Simulation summary

Q: What does HSE06 give for an oxygen-on-arsenic substitution next to a hydrogen interstitial defect (O_As–H_i) in GaAs (charge +1, spin 1/2, about Cs symmetry, nucleus: As with 4 Ga at 2.43 to 2.45 Å, 2.43 Å from the atom with the most spin, mean of 2 alike) (remark: this charge is never the stable one; the isotropic part lacks core polarization; in a test radical the isotropic part was over 25% off the all-electron value)?
A: The Fermi contact hyperfine constant of ⁷⁵As is 44.1 MHz and the ⁷⁵As anisotropic hyperfine constant b (A∥ = a + 2b) is 16.7 MHz.